| formula | symmetry | system | method | remark | result |
|---|---|---|---|---|---|
| OH-terminated α-cristobalite SiO2(101) bearing 4.9 single Si–OH groups per square nanometer | - | surface O atom (bonded to Si, and to Ru of the adsorbate; accepting an H bond from O; 0.4 Å below the adsorbate-free surface's top heavy atom) beside the adsorbed product of the step O-H* + RuCpEt(CO)2 → O-Ru(C5H5)(CO)2* + C2H6, 0.61 nm⁻² coverage | r2SCAN+rVV10 | the product may have lower forms | internuclear distance of the oxygen-silicon bond 1.60 angstrom; O–Ru(ads) bond length 2.08 angstrom; acceptor···H separation in the H bond accepted from O–H 2.03 angstrom |
| Nb_Mo with an adjacent S vacancy in freestanding single-layer 2H-MoS2 | - | - | rev-vdW-DF2 | a lower bound, as the guest's own compounds aren't counted; not checked against measurements | formation energy of the neutral defect under Mo-rich conditions, with μ_Nb referenced to bcc Nb 1.13 eV; formation energy of the neutral defect under S-rich conditions, with μ_Nb referenced to bcc Nb -0.21 eV |
| gaseous InMe2(vinyl) | - | name: dimethyl(vinyl)indium | ωB97M-V//ωB97X-D3(BJ) | - | contribution of carbon 2p atomic orbitals to the molecular orbital that loses an electron on vertical ionization 67 %; contribution of hydrogen 1s atomic orbitals to the molecular orbital that loses an electron on vertical ionization 13 %; contribution of indium 5p atomic orbitals to the molecular orbital that loses an electron on vertical ionization 11 %; contribution of carbon 2s atomic orbitals to the molecular orbital that loses an electron on vertical ionization 6 %; root-mean-square (RMS) radius of the orbital from which the electron is removed in vertical ionization 2.1 angstrom |
| m-hafnium oxide | - | substitutional silicon impurity at the hafnium site complexed with a substitutional nitrogen impurity at the oxygen site, charge +2, spin 1/2, on the O site with 3 Hf at a mean 2.08 Å, about C1 symmetry, nucleus: Hf with 7 O at 2.03 to 2.28 Å, 4.37 Å from the atom with the most spin | DD-PBE0 on HSE06 geometries | the isotropic part lacks core polarization | A_iso(¹⁷⁷Hf) 5.67 MHz; ¹⁷⁷Hf anisotropic hyperfine parameter b (A∥ = a + 2b) 0.61 MHz |
| hydroxylated α-Al2O3(0001) slab bearing 15.3 bridging OH per square nanometer of surface | - | band of the O-H stretch of OH bonded to two Al (the lower in wavenumber of 2 such; 2 modes per cell) at the reacting site before the step O-H* + Hf(MeCp)2Me(OMe) → O-Hf(MeCp)2(OMe)* + CH4, simulation cell of 1.4 nm² | r2SCAN+rVV10 | not checked against measurements | IIR per cell (E ⊥ surface) 15 km/mol |
| amorphous ternary oxide containing indium and zinc in a mole ratio of 1 to 5 | - | O atom (neighbours Zn at 1.95 Å (which has 4 O), Zn at 2.04 Å (5 O), In at 2.15 Å (5 O), In at 2.24 Å (4 O); 2.93 Å from the defect) at an O vacancy holding one H (charge -1; as H on metal; the missing O was bonded to 3 In; nearest metals In at 2.1 Å, In at 2.1 Å, In at 2.3 Å, In at 3.5 Å and Zn at 3.5 Å) | LAK on r2SCAN geometries | such values missed their lab check; a learned potential made the glass; it may ionize in a larger cell; metals trap two of the electrons, and in HSE06 such forms are almost never as stable as charge +1; the sign means little, as η is near 1 | ¹⁷O quadrupole coupling C_Q (eQV_zz/h) 1.50 MHz; electric field gradient asymmetry parameter 0.90 |
| Cl-loss channel forming BCl2(AsH3)⁻ in DEA to gaseous BCl3(AsH3) | - | - | r2SCAN-D4//ωB97X-D3(BJ) | not checked against measurements | thermodynamic threshold energy at 0 K 3.42 eV |
| amorphous In-Ga-Zn-O (In:Ga:Zn = 1:3:6) | - | H atom (neighbours Zn at 1.76 Å (which has 4 O), Zn at 1.81 Å (3 O), Zn at 2.11 Å (4 O); nearest O at 2.32 and 2.52 Å) with the most spin in its sphere at interstitial H (charge 0; as H on metal; nearest metals Zn at 1.8 Å, Zn at 1.8 Å, Zn at 2.1 Å, Zn at 2.4 Å and Ga at 3.0 Å) | HSE06 on r2SCAN geometries | a learned potential made the glass; the structure isn't a minimum in HSE06; this form is never the stable one in HSE06 | one-third of the trace of the ¹H hyperfine tensor 715 MHz; principal value of A(¹H) with the smallest magnitude 712 MHz; ¹H hyperfine interaction along the principal axis of second-strongest coupling 715 MHz; largest-magnitude principal value of the ¹H hyperfine tensor 718 MHz |
| gaseous IrHF3 | - | name: trifluorohydridoiridium | ωB97M-V//ωB97X-D3(BJ) | - | ground-state 2S + 1 value 2 |
| F-terminated wurtzite ZnO(10-10) with 11.9 F/nm² | - | reaction Zn(SCH3)2* → Zn vacancy + Zn(SCH3)2(g) at a top Zn atom (originally bonded to 4 F and 1 O), cell area 1.34 nm² | ωB97M-V//r2SCAN+rVV10 | not checked against measurements; the surface is metastable, as it has a lower form | etch product desorption energy 3.11 eV |
| bare Cu(111) | - | reaction Hthd → thd* + H* (by O-H scission; Hthd = 2,2,6,6-tetramethyl-3,5-heptanedione (enol)), 1.48 nm² cell | rev-vdW-DF2//r2SCAN+rVV10 | r2SCAN+rVV10 missed its lab check on barriers | activation barrier from the adsorbed state 1.14 eV; transition-state energy referenced to the reactants at infinite separation 0.45 eV |
| amorphous In-Ga-Zn-O (In:Ga:Zn = 3:1:1) | - | O atom (bonded to 3 In; 3.00 Å from the defect) at an O vacancy holding one H (charge -1; as H on metal; the missing O was bonded to 2 In and 1 Zn; nearest metals In at 1.6 Å, In at 2.1 Å, In at 2.2 Å, Zn at 2.6 Å and Zn at 3.1 Å) | LAK on r2SCAN geometries | such values missed their lab check; a learned potential made the glass; it may ionize in a larger cell; metals trap two of the electrons, and in HSE06 such forms are almost never as stable as charge +1 | ¹⁷O quadrupole coupling C_Q (eQV_zz/h) -3.54 MHz |
| antipolar orthorhombic (Pbca) HfO2 with Y on 3.12% of the cation sites and Nb on 3.12% of the cation sites | - | stress-free, one quasi-random Hf30YNbO64 cell | DFT-LDA | not checked against measurements | E − E_Pca2_1 -18.7 meV per formula unit |
| transition state for the gas-phase silylation reaction Rh(CH2CHCH2)3 + SiHCl3 → Rh(CH2CHCH2)2(SiCl3) + CH3CHCH2 | - | along the singlet reaction coordinate | ωB97X-D3(BJ) | - | length of the breaking Rh–C bond 2.23 angstrom; Mayer bond index of the breaking Rh···C bond 0.70; length of the breaking H–Si bond 1.99 angstrom; Mayer bond index of the breaking H···Si bond 0.26; incipient Rh–Si bond distance 2.29 angstrom; Mayer bond order of the incipient Rh···Si bond 0.82 |
| clean Rh(111) surface | - | surface Rh atom (bonded to 9 Rh, and to Cl of the adsorbate; level with the adsorbate-free surface's top heavy atom; one of 2 alike) beside reacted AlCl3 (split into AlCl2 (on Rh) and Cl (on Rh)), 1.01 nm⁻² coverage | PBEsol ΔSCF on r2SCAN+rVV10 geometries | its lab check passed, but had no case like this; other products may be lower | Rh 3d5/2 core-level binding energy relative to EF (calibrated against one experimental peak) 306.90 eV; ΔEB(Rh 3d5/2) relative to the substrate line -0.32 eV |
| SiMe3(NHSiMe3) adsorbed on bare cubic TaN(100), distorted | - | coverage 0.65 per nm², intact | r2SCAN+rVV10 | the thin slab distorts; the surface is metastable, as it has a lower form; at best metastable, as a reacted form is lower in r2SCAN+rVV10 | adsorption-induced deformation energy of the surface 0.29 eV; adsorbate deformation energy 0.64 eV; interaction energy of the strained adsorbate and surface in the distortion/interaction analysis -2.13 eV; nonlocal dispersion contribution to the adsorption energy -0.92 eV |
| surface reaction B2(ads) → 2 B(ads) on Si-terminated WSi2(112) (tetragonal phase) | - | - | rev-vdW-DF2 | this method missed its lab check; the surface itself rearranges; the barrier may be too low, as DFT didn't follow the whole path | activation energy from the adsorbed reactant 1.64 eV |
| bare Mo(110) | - | reaction HfCl4 → HfCl3* + Cl* at a full inhibitor layer of aniline (bound by aniline → C6H6N* + ½ H2; 2.6 per nm²), less one molecule per cell,, 1.54 nm² cell | r2SCAN+rVV10 | - | reacting Hf-Cl distance at the transition state 3.53 angstrom; reacting Hf-Mo distance at the transition state 3.40 angstrom; reacting Cl-Mo distance at the transition state 2.57 angstrom |
| gas-phase reaction ScF → Sc + F | - | - | a collision-limit estimate on ωB97M(2)//PBE0-D3(BJ) | not checked against measurements; a ground state's spin is unsure | log10 k∞ (s⁻¹), upper bound, 200 °C -49.1; log10 k∞ (s⁻¹), upper bound, 300 °C -37.8; log10 k∞ (s⁻¹), upper bound, 400 °C -29.8 |
| clean Co(0001) surface | - | reaction Ru(tmm)(CO)3 → C7H5O3Ru* + H* (by C-H scission; Ru(tmm)(CO)3 = tricarbonyl(trimethylenemethane)ruthenium) at a full inhibitor layer of 3-hexyne (bound by hexyne → C6H9* + ½ H2; 3.4 per nm²), less one molecule per cell,, supercell area of 1.47 nm² | r2SCAN+rVV10 | not checked against measurements; the reference layer relaxed to a lower form | reaction energy before product desorption, relative to the separated reactants -0.45 eV |
| electron-impact fragmentation of TaOF2 gas into the cation TaOF⁺ and the atomic anion F⁻ | - | - | CCSD(T)//ωB97X-D3(BJ) | not checked against measurements | thermodynamic threshold energy at 0 K 11.47 eV |
| the reaction Ir(acac)(CO)2(g) + 3 HCOOH(g) → Ir(s) + 10 CO(g) + 13/2 H2(g) | - | acac: acetylacetonate | r2SCAN+rVV10//rev-vdW-DF2 | this method missed its lab check, putting depositions too far uphill | ΔE_elec of reaction 12.94 eV; ΔrG at 200 °C, pi = 1 bar for every gas 2.74 eV; ΔrG at 300 °C, pi = 1 bar for every gas 1.00 eV; ΔrG at 400 °C, pi = 1 bar for every gas -0.74 eV |
| trimolybdenum silicide | No. 223 | oxygen trapped by the silicon vacancy, O next to 4 Mo, one Mo atom moved from its own site to a site of Si, including the vacancy's formation, O taken from H2O with release of H2, removed Si referred to the pure element | r2SCAN+rVV10 on rescaled r2SCAN geometries | not checked against measurements | E_sol (no ZPE) 4.61 eV; heat of solution with the ZPE correction calculated in r2SCAN 4.40 eV |
| nickel disilicide | - | [11-2]-oriented open step edge on the (111) face, fluorite structure, unreconstructed, terrace ending in a whole Si-Ni-Si layer, one layer high, from the vicinal (021) surface with terraces 3.8 Å wide, third lowest-energy edge termination in PBEsol at midway chemical potentials, whose least coordinated atom is Si with 4 neighbours, stoichiometric | r2SCAN+rVV10 on rescaled PBEsol geometries | this method missed its lab check | ledge formation energy per edge repeat unit 1571 meV; step line energy 238.6 meV/Å |
| clean W(110) surface after uptake of 10.6 Cl atoms/nm² | - | reaction Cl(g) → Cl(surface), cell area 0.85 nm² | r2SCAN+rVV10 | this method missed its lab check | coverage-averaged reaction energy, 0 → this coverage -3.96 eV |
| β-Si3N4(0001) covered with NH2 (6.0 nm⁻²) and NH (6.0 nm⁻²) | - | band of the rock of NH2 bonded to Si (the 2nd highest in wavenumber of 3 such; one mode per cell) at the reacting site after the step N-H* + Hf(NMe2)4 → N-Hf(NMe2)3* + HNMe2, simulation cell of 1.5 nm² | r2SCAN+rVV10 | not checked against measurements; the product may have lower forms; less sure, as it couples to atoms that were held | IIR per cell (E ⊥ surface) 3.1 km/mol |
| SrTiO3 with an amorphous structure | - | reaction Ti-O + H2O → Ti-OH + H-O of one molecule with one Ti-O bond, attack on Ti in one TiO4 unit, breaking a representative 1.87 Å bond to O with 2 Ti and 2 Sr neighbors at 89°, 91° and 136° to that bond | r2SCAN+rVV10 | not checked against measurements; a learned potential made the glass; other bonds change too; the search is unsure in glasses with a metal | encounter complex energy relative to the infinitely separated molecule and glass 0.00 eV |
| clean (100) surface of silicon with p(2×2) ordering of buckled dimers | - | intact adsorbed hexafluorobutadiene, 0.85 nm⁻² coverage | r2SCAN on r2SCAN+rVV10 geometries | - | adsorbate-induced vacuum level shift relative to the adsorbate-free surface 0.82 eV |
| Si-substituted Hf0.5Zr0.5O2 with the tetragonal P42/nmc structure and an Si cation fraction of 6.25% | - | coherent with the (111) plane of the polar phase at +2% biaxial strain, in its own most stable orientation, one SQS supercell (Hf15Zr15Si2O64) | r2SCAN+rVV10 | the tetragonal cell is distorted, and is tetragonal only on average | ECN of Si 4.0; average bond distance of Si to its bonded neighbors 1.665 angstrom; ECN of Hf 6.2; average bond distance of Hf to its bonded neighbors 2.113 angstrom; ECN of Zr 6.6; average bond distance of Zr to its bonded neighbors 2.149 angstrom |
| amorphous In-Ga-Zn-O (In:Ga:Zn = 2:1:1) | - | In atom (bonded to 6 O; 3.92 Å from the defect) at interstitial H (charge -1; as a hydroxyl; nearest metals Ga at 2.4 Å, In at 2.5 Å, In at 2.6 Å, Zn at 2.7 Å and In at 3.0 Å) | r2SCAN meta-GGA | such values missed their lab check, which had only other elements; a learned potential made the glass; it may ionize in a larger cell; metals trap two of the electrons, and in HSE06 such forms are almost never as stable as charge +1 | nuclear quadrupole interaction constant C_Q(¹¹⁵In) -226 MHz; electric field gradient asymmetry parameter 0.75 |
| (Mg, Ti)-codoped w-GaN with Mg on 8.33% and Ti on 8.33% of cation sites | - | (0001) monodomain film, in-plane biaxial strain +2%, a single quasi-random Ga40Mg4Ti4N48 configuration | r2SCAN+rVV10 | not checked against measurements | piezoelectric tensor component e33 1.35 C/m²; piezoelectric tensor component e31 -0.24 C/m²; piezoelectric tensor component e15 -0.16 C/m²; effective piezoelectric stress coefficient e31,f of a clamped film -0.68 C/m² |
| gas-phase dissociative ionization e⁻ + MoCpCl → MoCl⁺ + Cp + 2 e⁻ | - | - | ωB97M-V//ωB97X-D3(BJ) | not checked against measurements | thermodynamic threshold energy at 0 K 11.83 eV |